Simulation summary

[r2SCAN] an O vacancy in amorphous InGaZnO4, mean over O sites bonded to 2 In + 2 Ga (remark: a learned potential made the glass; not checked against measurements): E − ⟨E⟩ over O sites at q = +2 = -0.09 eV
[r2SCAN] an O vacancy in amorphous In-Ga-Zn oxide (In:Ga:Zn = 4:2:3), mean over O sites bonded to 1 In + 1 Ga + 2 Zn (remark: a learned potential made the glass; not checked against measurements): E − ⟨E⟩ over O sites at q = +2 = 0.12 eV
[r2SCAN] O-site vacancy in amorphous quaternary In–Ga–Zn–O, In:Ga:Zn = 1:1:2, mean over O sites bonded to 1 In + 2 Ga (remark: a learned potential made the glass; not checked against measurements): E − ⟨E⟩ over O sites at q = +2 = 0.31 eV
[r2SCAN] an O vacancy in amorphous In-Ga-Zn oxide (In:Ga:Zn = 1:4:1), mean over O sites bonded to 2 Ga + 2 Zn (remark: a learned potential made the glass; not checked against measurements): E − ⟨E⟩ over O sites at q = +2 = -0.14 eV